Simulation summary

Within harmonic transition-state theory on rev-vdW-DF2, the reaction MoO2Cl2* + BH2* → MoO2Cl* + BH2Cl* on Mo(111) (remark: this method missed its lab check on barriers; the saddle has no imaginary mode on a rigid slab; the barrier may be too low, as DFT didn't follow the whole path; the saddle is mainly another motion than the bond's breaking) is found to have a log10 of the forward rate constant in s⁻¹ (200 °C, per site at unit coverages) of -3.6, a log10 of the forward rate constant in s⁻¹ (300 °C, per site at unit coverages) of -0.6, a log10 of the forward rate constant in s⁻¹ (400 °C, per site at unit coverages) of 1.5 and a log10 of the backward rate constant in s⁻¹ (300 °C, per site at unit coverages) of 3.7.
Within harmonic transition-state theory on r2SCAN+rVV10//rev-vdW-DF2, the surface reaction cyclo[C(C(C)(CH$_2$))CCHC(CH$_2$)CHCH](a) → cyclo[C(C(C)(CH$_2$))CCC(CH$_2$)CHCH](a) + H(a) on the Ru(10-15) facet (remark: the same calculation in rev-vdW-DF2 missed its lab check on barriers) is found to have a log10 of the forward rate constant in s⁻¹ (200 °C) of 9.7, a log10 of the forward rate constant in s⁻¹ (300 °C) of 10.3, a log10 of the forward rate constant in s⁻¹ (400 °C) of 10.8 and a log10 of the backward rate constant in s⁻¹ (300 °C, per site at unit coverages) of 6.9.
Within harmonic transition-state theory on r2SCAN+rVV10//rev-vdW-DF2, the reaction NH2* + NH* → NH3* + N* on N/Ti-terminated TiN(100) (remark: the same calculation in rev-vdW-DF2 missed its lab check on barriers) is found to have a log10 of the forward rate constant in s⁻¹ (200 °C, per site at unit coverages) of 0.4, a log10 of the forward rate constant in s⁻¹ (300 °C, per site at unit coverages) of 2.3 and a log10 of the forward rate constant in s⁻¹ (400 °C, per site at unit coverages) of 3.6.
the conversion of adsorbed H$_2$O and adsorbed chlorine into adsorbed HCl and adsorbed OH on Rh(111) was studied in harmonic transition-state theory on rev-vdW-DF2 (remark: this method missed its lab check on barriers; only an estimate, as no saddle converged), where its log10 of the forward rate constant in s⁻¹ (200 °C, per site at unit coverages) equals -2.3, its log10 of the forward rate constant in s⁻¹ (300 °C, per site at unit coverages) equals 0.2, its log10 of the forward rate constant in s⁻¹ (400 °C, per site at unit coverages) equals 2.0 and its log10 of the backward rate constant in s⁻¹ (300 °C, per site at unit coverages) equals 11.7.
the reaction Ti(CH3NCH2)* → Ti* + CH3NCH2* on Si-terminated C54-TiSi2(111) was studied in harmonic transition-state theory on RPBE//rev-vdW-DF2 (remark: the saddle has no imaginary mode on a rigid slab; an earlier saddle may be higher), where its log10 of the forward rate constant in s⁻¹ (200 °C) equals 1.5, its log10 of the forward rate constant in s⁻¹ (300 °C) equals 3.4, its log10 of the forward rate constant in s⁻¹ (400 °C) equals 4.6 and its log10 of the backward rate constant in s⁻¹ (300 °C, per site at unit coverages) equals 8.4.
Within harmonic transition-state theory on r2SCAN+rVV10//rev-vdW-DF2, Al–N(CH$_3$)$_2$ bond cleavage, Al(N(CH$_3$)$_2$)* → Al* + N(CH$_3$)$_2$*, on Al/Ni-terminated NiAl (110) (remark: the same calculation in rev-vdW-DF2 missed its lab check on barriers; the saddle has no imaginary mode on a rigid slab) is found to have a log10 of the forward rate constant in s⁻¹ (200 °C) of -3.6, a log10 of the forward rate constant in s⁻¹ (300 °C) of -0.9, a log10 of the forward rate constant in s⁻¹ (400 °C) of 1.0 and a log10 of the backward rate constant in s⁻¹ (300 °C, per site at unit coverages) of 10.8.
the dissociation of SiH$_3$N(C(CH$_3$)(NCH(CH$_3$)$_2$))(CH(CH$_3$)$_2$)* into SiH$_2$N(C(CH$_3$)(NCH(CH$_3$)$_2$))(CH(CH$_3$)$_2$)* and H* on the Si-terminated NiSi$_2$(111) surface was studied in harmonic transition-state theory on optB88-vdW//rev-vdW-DF2 (remark: the same calculation in rev-vdW-DF2 missed its lab check on barriers), where its log10 of the forward rate constant in s⁻¹ (200 °C) equals 2.2, its log10 of the forward rate constant in s⁻¹ (300 °C) equals 3.6, its log10 of the forward rate constant in s⁻¹ (400 °C) equals 4.6, its log10 of the backward rate constant in s⁻¹ (300 °C, per site at unit coverages) equals -3.5 and its log10 of the reaction probability per collision from the gas (300 °C) equals -7.5.